Simulation summary

## amorphous In-Ga-Zn oxide (In:Ga:Zn = 5:1:6), O atom (bonded to 4 In; 2.49 Å from the defect) at interstitial H (charge +1; as a hydroxyl; nearest metals In at 2.6 Å, In at 2.6 Å, Zn at 2.7 Å, Zn at 2.7 Å and In at 3.0 Å)
r2SCAN meta-GGA results
remark: not checked against measurements; a learned potential made the glass; without the cell's charged background, about 0.2 eV higher per unit of positive charge; with the core hole its sign may differ
initial-state O 1s binding energy relative to the average for oxygen in the defect-free film: 0.12 eV
O 1s binding energy shift in the initial-state approximation, relative to the same atom without the defect: 0.07 eV

## Ga-Zn-O in the amorphous phase (Ga:Zn at. ratio 5:1), O atom (bonded to 2 Ga and 1 Zn; 3.66 Å from the defect) at an O vacancy holding one H (charge -1; as H on metal; the missing O was bonded to 2 Ga and 1 Zn; nearest metals Ga at 1.4 Å, Ga at 1.8 Å, Zn at 2.8 Å, Ga at 3.2 Å and Ga at 3.3 Å)
r2SCAN meta-GGA results
remark: not checked against measurements; a learned potential made the glass; metals trap two of the electrons; without the cell's charged background, about 0.2 eV higher per unit of positive charge; with the core hole its sign may differ
initial-state O 1s binding energy relative to the average for oxygen in the defect-free film: -0.39 eV
O 1s binding energy shift in the initial-state approximation, relative to the same atom without the defect: -0.38 eV

## amorphous In<sub>2</sub>O<sub>3</sub> (a-In<sub>2</sub>O<sub>3</sub>), O atom (bonded to 4 In; 3.35 Å from the defect) at interstitial H (charge -1; as a hydroxyl; nearest metals In at 2.5 Å, In at 2.6 Å, In at 2.8 Å, In at 2.8 Å and In at 3.0 Å)
r2SCAN meta-GGA results
remark: not checked against measurements; a learned potential made the glass; it may ionize in a larger cell; metals trap two of the electrons, and in HSE06 such forms are almost never as stable as charge +1; includes a lasting rearrangement of the glass; without the cell's charged background, about 0.2 eV higher per unit of positive charge; with the core hole its sign may differ
initial-state O 1s binding energy relative to the average for oxygen in the defect-free film: 0.01 eV
O 1s binding energy shift in the initial-state approximation, relative to the same atom without the defect: -0.21 eV

## low-density amorphous InGaZnO<sub>4</sub> (5.53 g/cm³), O atom (bonded to 1 In and 2 Ga; 2.85 Å from the defect) at an O vacancy (charge 0; the missing O was bonded to 2 In and 2 Ga; nearest metals Ga at 1.8 Å, In at 1.9 Å, Ga at 2.4 Å, In at 2.6 Å and Ga at 3.4 Å)
r2SCAN meta-GGA results
remark: not checked against measurements; a learned potential made the glass; with the core hole its sign may differ
initial-state O 1s binding energy relative to the average for oxygen in the defect-free film: 0.34 eV
O 1s binding energy shift in the initial-state approximation, relative to the same atom without the defect: 0.18 eV

## Ga-Zn-O in the amorphous phase (Ga:Zn at. ratio 1:5), O atom (bonded to 4 Zn; 3.96 Å from the defect) at interstitial H (charge -1; as a hydroxyl; nearest metals Ga at 2.4 Å, Zn at 2.6 Å, Zn at 2.7 Å, Zn at 2.8 Å and Zn at 2.8 Å)
r2SCAN meta-GGA results
remark: not checked against measurements; a learned potential made the glass; metals trap two of the electrons, and in HSE06 such forms are almost never as stable as charge +1; includes a lasting rearrangement of the glass; without the cell's charged background, about 0.2 eV higher per unit of positive charge; with the core hole its sign may differ
initial-state O 1s binding energy relative to the average for oxygen in the defect-free film: 0.21 eV
O 1s binding energy shift in the initial-state approximation, relative to the same atom without the defect: 0.02 eV

## amorphous In-Ga-Zn-O (In:Ga:Zn = 3:2:1), O atom (bonded to 1 In and 2 Zn; 2.92 Å from the defect) at an O vacancy holding one H (charge -1; as H on metal; the missing O was bonded to 1 In, 1 Ga and 2 Zn; nearest metals Ga at 1.8 Å, Zn at 1.8 Å, In at 2.4 Å, Zn at 2.4 Å and Ga at 2.6 Å)
r2SCAN meta-GGA results
remark: not checked against measurements; a learned potential made the glass; it may ionize in a larger cell; metals trap two of the electrons, and in HSE06 such forms are almost never as stable as charge +1; without the cell's charged background, about 0.2 eV higher per unit of positive charge; with the core hole its sign may differ
initial-state O 1s binding energy relative to the average for oxygen in the defect-free film: -0.34 eV
O 1s binding energy shift in the initial-state approximation, relative to the same atom without the defect: -0.05 eV

## Ga-Zn-O in the amorphous phase (Ga:Zn at. ratio 2:1), O atom (bonded to 2 Ga and 1 Zn; 2.64 Å from the defect) at an O vacancy holding one H (charge +1; as H on metal; the missing O was bonded to 3 Ga; nearest metals Ga at 1.6 Å, Ga at 2.7 Å, Ga at 3.2 Å, Ga at 3.4 Å and Zn at 3.4 Å)
r2SCAN meta-GGA results
remark: not checked against measurements; a learned potential made the glass; without the cell's charged background, about 0.2 eV higher per unit of positive charge; with the core hole its sign may differ
initial-state O 1s binding energy relative to the average for oxygen in the defect-free film: -0.40 eV
O 1s binding energy shift in the initial-state approximation, relative to the same atom without the defect: 0.11 eV

## amorphous In-Ga-Zn-O (In:Ga:Zn = 1:1:2), O atom (bonded to 1 In and 3 Zn; 3.35 Å from the defect) at an O vacancy with one H 2.4 Å away (charge -1; as H on metal; the missing O was bonded to 1 In, 1 Ga and 2 Zn; the metals nearest to the vacant site are Zn at 1.5 Å, Zn at 1.6 Å, In at 2.0 Å, Ga at 3.0 Å and Ga at 3.6 Å)
r2SCAN meta-GGA results
remark: not checked against measurements; a learned potential made the glass; it may ionize in a larger cell; metals trap two of the electrons, and in HSE06 such forms are almost never as stable as charge +1; includes a lasting rearrangement of the glass; without the cell's charged background, about 0.2 eV higher per unit of positive charge; with the core hole its sign may differ
initial-state O 1s binding energy relative to the average for oxygen in the defect-free film: 0.22 eV
O 1s binding energy shift in the initial-state approximation, relative to the same atom without the defect: -0.16 eV

## amorphous In-Zn oxide (In:Zn = 2:1), O atom (bonded to 3 In and 1 Zn; 3.27 Å from the defect) at interstitial H (charge +1; as a hydroxyl; nearest metals In at 2.7 Å, In at 2.8 Å, Zn at 2.8 Å, In at 2.9 Å and In at 3.1 Å)
r2SCAN meta-GGA results
remark: not checked against measurements; a learned potential made the glass; without the cell's charged background, about 0.2 eV higher per unit of positive charge; with the core hole its sign may differ
initial-state O 1s binding energy relative to the average for oxygen in the defect-free film: 0.40 eV
O 1s binding energy shift in the initial-state approximation, relative to the same atom without the defect: 0.25 eV

## In-Zn-O in the amorphous phase (In:Zn at. ratio 5:1), O atom (bonded to 3 In; 2.80 Å from the defect) at an O vacancy holding one H (charge +1; as H on metal; the missing O was bonded to 4 In; nearest metals In at 2.1 Å, In at 2.2 Å, In at 2.2 Å, In at 2.4 Å and In at 3.8 Å)
r2SCAN meta-GGA results
remark: not checked against measurements; a learned potential made the glass; includes a lasting rearrangement of the glass; without the cell's charged background, about 0.2 eV higher per unit of positive charge; with the core hole its sign may differ
initial-state O 1s binding energy relative to the average for oxygen in the defect-free film: -0.06 eV
O 1s binding energy shift in the initial-state approximation, relative to the same atom without the defect: 0.17 eV

## amorphous Ga<sub>2</sub>O<sub>3</sub> (a-Ga<sub>2</sub>O<sub>3</sub>), O atom (bonded to 3 Ga; 3.74 Å from the defect) at interstitial H (charge +1; as a hydroxyl; nearest metals Ga at 2.4 Å, Ga at 2.5 Å, Ga at 2.7 Å, Ga at 3.0 Å and Ga at 3.5 Å)
r2SCAN meta-GGA results
remark: not checked against measurements; a learned potential made the glass; includes a lasting rearrangement of the glass; without the cell's charged background, about 0.2 eV higher per unit of positive charge; with the core hole its sign may differ
initial-state O 1s binding energy relative to the average for oxygen in the defect-free film: -0.72 eV
O 1s binding energy shift in the initial-state approximation, relative to the same atom without the defect: -0.01 eV

## amorphous In-Ga-Zn-O (In:Ga:Zn = 2:1:2), O atom (bonded to 1 Ga and 2 Zn; 3.16 Å from the defect) at an O vacancy holding one H (charge +1; as H on metal; the missing O was bonded to 2 In and 1 Zn; nearest metals In at 2.0 Å, Zn at 2.1 Å, In at 2.1 Å, Zn at 2.9 Å and Ga at 3.6 Å)
r2SCAN meta-GGA results
remark: not checked against measurements; a learned potential made the glass; without the cell's charged background, about 0.2 eV higher per unit of positive charge; with the core hole its sign may differ
initial-state O 1s binding energy relative to the average for oxygen in the defect-free film: 0.19 eV
O 1s binding energy shift in the initial-state approximation, relative to the same atom without the defect: 0.14 eV

## In-Ga-O in the amorphous phase (In:Ga at. ratio 2:1), O atom (bonded to 2 In and 2 Ga; to 1 In and 2 Ga without the defect; 2.58 Å from the defect) at an O vacancy with one H 2.6 Å away (charge -1; as H on metal; the missing O was bonded to 3 In and 1 Ga; the metals nearest to the vacant site are In at 1.7 Å, Ga at 2.2 Å, In at 2.2 Å, Ga at 2.5 Å and Ga at 3.5 Å)
r2SCAN meta-GGA results
remark: not checked against measurements; a learned potential made the glass; metals trap two of the electrons, and in HSE06 such forms are almost never as stable as charge +1; without the cell's charged background, about 0.2 eV higher per unit of positive charge; with the core hole its sign may differ
initial-state O 1s binding energy relative to the average for oxygen in the defect-free film: 0.59 eV
O 1s binding energy shift in the initial-state approximation, relative to the same atom without the defect: 0.43 eV

## amorphous In-Ga-Zn-O (In:Ga:Zn = 1:4:1), O atom (bonded to 1 In and 2 Ga; 3.10 Å from the defect) at an O vacancy (charge +2; the missing O was bonded to 2 Ga and 1 Zn; nearest metals Zn at 2.0 Å, Ga at 2.3 Å, Ga at 2.6 Å, In at 3.0 Å and Ga at 3.7 Å)
r2SCAN meta-GGA results
remark: not checked against measurements; a learned potential made the glass; includes a lasting rearrangement of the glass; without the cell's charged background, about 0.2 eV higher per unit of positive charge; with the core hole its sign may differ
initial-state O 1s binding energy relative to the average for oxygen in the defect-free film: 0.16 eV
O 1s binding energy shift in the initial-state approximation, relative to the same atom without the defect: 0.20 eV

## amorphous In-Ga-Zn-O (In:Ga:Zn = 3:1:1), O atom (bonded to 2 In, 1 Ga and 1 Zn; 3.65 Å from the defect) at an O vacancy holding two H (charge +2; as one H on metal and a hydroxyl; the missing O was bonded to 3 In and 1 Zn; nearest metals In at 2.1 Å, In at 2.2 Å, Zn at 2.7 Å, In at 2.7 Å and Zn at 2.9 Å)
r2SCAN meta-GGA results
remark: not checked against measurements; a learned potential made the glass; without the cell's charged background, about 0.2 eV higher per unit of positive charge; with the core hole its sign may differ
initial-state O 1s binding energy relative to the average for oxygen in the defect-free film: 0.36 eV
O 1s binding energy shift in the initial-state approximation, relative to the same atom without the defect: 0.15 eV

## Ga-Zn-O in the amorphous phase (Ga:Zn at. ratio 1:1), O atom (of a hydroxyl; neighbours Zn at 1.99 Å (which has 4 O), Zn at 2.01 Å (4 O), Zn at 2.04 Å (4 O); H at 1.028 Å; 1.03 Å from the defect) at interstitial H (charge -1; as a hydroxyl; nearest metals Zn at 2.2 Å, Zn at 2.3 Å, Zn at 2.4 Å, Zn at 2.5 Å and Zn at 2.8 Å)
r2SCAN meta-GGA results
remark: not checked against measurements; a learned potential made the glass; metals trap two of the electrons; includes a lasting rearrangement of the glass; without the cell's charged background, about 0.2 eV higher per unit of positive charge; with the core hole its sign may differ
initial-state O 1s binding energy relative to the average for oxygen in the defect-free film: 0.99 eV
O 1s binding energy shift in the initial-state approximation, relative to the same atom without the defect: 0.57 eV

## In-Zn-O in the amorphous phase (In:Zn at. ratio 1:5), O atom (bonded to 4 Zn; 3.04 Å from the defect) at interstitial H (charge -1; as H on metal; nearest metals Zn at 1.7 Å, In at 1.9 Å, Zn at 2.7 Å, Zn at 2.8 Å and Zn at 3.0 Å)
r2SCAN meta-GGA results
remark: not checked against measurements; a learned potential made the glass; usually not the lowest form at this charge; includes a lasting rearrangement of the glass; without the cell's charged background, about 0.2 eV higher per unit of positive charge; with the core hole its sign may differ
initial-state O 1s binding energy relative to the average for oxygen in the defect-free film: 0.12 eV
O 1s binding energy shift in the initial-state approximation, relative to the same atom without the defect: 0.13 eV

## amorphous In-Ga-Zn-O (In:Ga:Zn = 1:2:1), O atom (bonded to 1 In, 2 Ga and 1 Zn; 3.78 Å from the defect) at an O vacancy (charge 0; the missing O was bonded to 1 In, 1 Ga and 1 Zn; nearest metals Ga at 1.7 Å, In at 1.8 Å, Zn at 1.9 Å, Ga at 3.7 Å and In at 4.0 Å)
r2SCAN meta-GGA results
remark: not checked against measurements; a learned potential made the glass; with the core hole its sign may differ
initial-state O 1s binding energy relative to the average for oxygen in the defect-free film: -0.40 eV
O 1s binding energy shift in the initial-state approximation, relative to the same atom without the defect: -0.07 eV

## amorphous In-Ga-Zn-O (In:Ga:Zn = 1:3:6), O atom (bonded to 1 Ga and 2 Zn; to 1 Ga and 3 Zn without the defect; 3.26 Å from the defect) at interstitial H (charge -1; as H on metal; nearest metals Zn at 1.7 Å, Zn at 1.7 Å, Ga at 2.9 Å, Zn at 3.1 Å and Ga at 3.4 Å)
r2SCAN meta-GGA results
remark: not checked against measurements; a learned potential made the glass; usually not the lowest form at this charge; without the cell's charged background, about 0.2 eV higher per unit of positive charge; with the core hole its sign may differ
initial-state O 1s binding energy relative to the average for oxygen in the defect-free film: 0.06 eV
O 1s binding energy shift in the initial-state approximation, relative to the same atom without the defect: -0.40 eV

## amorphous In-Ga-Zn-O (In:Ga:Zn = 1:3:2), O atom (bonded to 1 Ga and 2 Zn; 3.21 Å from the defect) at an O vacancy (charge +2; the missing O was bonded to 3 Ga; nearest metals Ga at 1.9 Å, Ga at 2.1 Å, Ga at 2.4 Å, Ga at 3.3 Å and Ga at 3.3 Å)
r2SCAN meta-GGA results
remark: not checked against measurements; a learned potential made the glass; includes a lasting rearrangement of the glass; without the cell's charged background, about 0.2 eV higher per unit of positive charge; with the core hole its sign may differ
initial-state O 1s binding energy relative to the average for oxygen in the defect-free film: -0.23 eV
O 1s binding energy shift in the initial-state approximation, relative to the same atom without the defect: 0.03 eV

## amorphous In-Ga-Zn oxide (In:Ga:Zn = 4:1:1), O atom (bonded to 2 In, 1 Ga and 1 Zn; 3.49 Å from the defect) at an O vacancy holding one H (charge -1; as H on metal; the missing O was bonded to 2 In, 1 Ga and 1 Zn; nearest metals In at 1.7 Å, Ga at 1.8 Å, Zn at 2.3 Å, In at 2.5 Å and Zn at 3.8 Å)
r2SCAN meta-GGA results
remark: not checked against measurements; a learned potential made the glass; metals trap two of the electrons, and in HSE06 such forms are almost never as stable as charge +1; without the cell's charged background, about 0.2 eV higher per unit of positive charge; with the core hole its sign may differ
initial-state O 1s binding energy relative to the average for oxygen in the defect-free film: 0.27 eV
O 1s binding energy shift in the initial-state approximation, relative to the same atom without the defect: 0.10 eV

## amorphous In-Ga-Zn-O (In:Ga:Zn = 2:1:3), O atom (bonded to 1 In, 1 Ga and 1 Zn; to 2 In and 2 Zn without the defect; 2.69 Å from the defect) at an O vacancy (charge +2; the missing O was bonded to 1 Ga and 2 Zn; nearest metals Zn at 2.0 Å, Ga at 2.4 Å, Zn at 2.7 Å, Zn at 2.8 Å and Ga at 3.3 Å)
r2SCAN meta-GGA results
remark: not checked against measurements; a learned potential made the glass; includes a lasting rearrangement of the glass; without the cell's charged background, about 0.2 eV higher per unit of positive charge; with the core hole its sign may differ
initial-state O 1s binding energy relative to the average for oxygen in the defect-free film: 0.24 eV
O 1s binding energy shift in the initial-state approximation, relative to the same atom without the defect: -0.13 eV

## In-Ga-O in the amorphous phase (In:Ga at. ratio 3:1), O atom (bonded to 2 In and 1 Ga; 3.07 Å from the defect) at interstitial H (charge -1; as H on metal; nearest metals Ga at 1.6 Å, Ga at 2.9 Å, In at 2.9 Å, In at 3.0 Å and Ga at 3.2 Å)
r2SCAN meta-GGA results
remark: not checked against measurements; a learned potential made the glass; usually not the lowest form at this charge; without the cell's charged background, about 0.2 eV higher per unit of positive charge; with the core hole its sign may differ
initial-state O 1s binding energy relative to the average for oxygen in the defect-free film: -0.30 eV
O 1s binding energy shift in the initial-state approximation, relative to the same atom without the defect: -0.05 eV

## In-Ga-O in the amorphous phase (In:Ga at. ratio 1:5), O atom (bonded to 3 Ga; 3.69 Å from the defect) at an O vacancy holding one H (charge -1; as H on metal; the missing O was bonded to 1 In and 2 Ga; nearest metals Ga at 1.7 Å, In at 1.9 Å, Ga at 2.1 Å, Ga at 3.1 Å and Ga at 3.6 Å)
r2SCAN meta-GGA results
remark: not checked against measurements; a learned potential made the glass; metals trap two of the electrons, and in HSE06 such forms are almost never as stable as charge +1; without the cell's charged background, about 0.2 eV higher per unit of positive charge; with the core hole its sign may differ
initial-state O 1s binding energy relative to the average for oxygen in the defect-free film: -0.12 eV
O 1s binding energy shift in the initial-state approximation, relative to the same atom without the defect: 0.10 eV

## Ga-Zn-O in the amorphous phase (Ga:Zn at. ratio 1:2), O atom (bonded to 1 Ga and 2 Zn; 3.18 Å from the defect) at interstitial H (charge -1; as H on metal; nearest metals Zn at 1.6 Å, Zn at 2.0 Å, Zn at 2.7 Å, Zn at 2.9 Å and Zn at 3.0 Å)
r2SCAN meta-GGA results
remark: not checked against measurements; a learned potential made the glass; usually not the lowest form at this charge; includes a lasting rearrangement of the glass; without the cell's charged background, about 0.2 eV higher per unit of positive charge; with the core hole its sign may differ
initial-state O 1s binding energy relative to the average for oxygen in the defect-free film: -0.04 eV
O 1s binding energy shift in the initial-state approximation, relative to the same atom without the defect: 0.16 eV

## amorphous In-Ga-Zn-O (In:Ga:Zn = 3:1:2), O atom (bonded to 2 In and 2 Zn; 3.25 Å from the defect) at an O vacancy (charge 0; the missing O was bonded to 3 In and 1 Ga; nearest metals In at 1.5 Å, Ga at 1.8 Å, In at 2.3 Å, In at 2.4 Å and Zn at 3.0 Å)
r2SCAN meta-GGA results
remark: not checked against measurements; a learned potential made the glass; it may ionize in a larger cell; with the core hole its sign may differ
initial-state O 1s binding energy relative to the average for oxygen in the defect-free film: -0.43 eV
O 1s binding energy shift in the initial-state approximation, relative to the same atom without the defect: 0.04 eV

## amorphous In-Ga-Zn-O (In:Ga:Zn = 2:3:1), O atom (neighbours Ga at 1.84 Å (which has 4 O), Ga at 2.06 Å (5 O), In at 2.38 Å (6 O), In at 2.45 Å (6 O); 2.3 Å from the defect) at an O vacancy with one H 5.5 Å away (charge +1; as H on metal; the missing O was bonded to 1 In and 2 Ga; the metals nearest to the vacant site are Ga at 1.8 Å, Ga at 2.1 Å, In at 2.3 Å, Ga at 2.8 Å and Ga at 3.3 Å)
r2SCAN meta-GGA results
remark: not checked against measurements; a learned potential made the glass; without the cell's charged background, about 0.2 eV higher per unit of positive charge; with the core hole its sign may differ
initial-state O 1s binding energy relative to the average for oxygen in the defect-free film: 0.14 eV
O 1s binding energy shift in the initial-state approximation, relative to the same atom without the defect: 0.59 eV

## In-Ga-O in the amorphous phase (In:Ga at. ratio 1:1), O atom (bonded to 1 In and 2 Ga; 3.10 Å from the defect) at an O vacancy (charge +2; the missing O was bonded to 1 In and 2 Ga; nearest metals Ga at 1.9 Å, Ga at 2.1 Å, In at 2.4 Å, In at 3.4 Å and In at 3.6 Å)
r2SCAN meta-GGA results
remark: not checked against measurements; a learned potential made the glass; without the cell's charged background, about 0.2 eV higher per unit of positive charge; with the core hole its sign may differ
initial-state O 1s binding energy relative to the average for oxygen in the defect-free film: 0.50 eV
O 1s binding energy shift in the initial-state approximation, relative to the same atom without the defect: 0.48 eV